Task: estimate the PBEsol result for a neutral vacancy on the Ru sublattice (site 1 of 3) in Ru6NbTa2Ti3 (I4mm, tetragonal) (24-atom cell).
Answer: density of states within about 0.4 eV of the Fermi level 0.779 states/eV per atom

Q: What does HSE06 give for Cu substituting for Au in Pd2AuSe3 (P-3m1) (1 in 6)?
A: The substitution energy is -0.07 eV.

Q: What does r2SCAN give for Ru incorporated on the Fe sublattice in Fe2MgBa3O9 (P-3m1, trigonal) (1 in 6)?
A: The net spin moment of the cell is 0.000 μB and the largest spin moment on one atom is 2.388 μB.

Task: estimate the MACE-MPA-0 (machine-learned potential) result for Sn incorporated on the Al sublattice in Al2ScSi (P4/mmm, tetragonal) (1 in 16).
Answer: substitution energy 0.78 eV

Task: estimate the GFN1-xTB (tight binding) result for Ag incorporated on the Ca sublattice in Ti2CaO4 (Cmcm, orthorhombic) (1 in 6).
Answer: density of states within about 0.4 eV of the Fermi level 0.898 states/eV per atom

Task: estimate the HSE06 result for a neutral S vacancy (site 2 of 3) in Zn2SSe (Cm) (36-atom cell).
Answer: calculated widest gap near the Fermi level 2.359 eV and calculated gap between filled and empty levels 2.359 eV

Task: estimate the PBE0@PBE result for a neutral Zr antisite on the Hf site in ordered Hf0.5Zr0.5O2 (I41/a, tetragonal) (24-atom cell).
Answer: calculated widest gap near the Fermi level 6.925 eV and calculated gap between filled and empty levels 6.925 eV

Task: estimate the r2SCAN+SOC result for the (001) surface of Pd2Ge3 (Pnma) (12.6 Å film).
Answer: work function 4.60 eV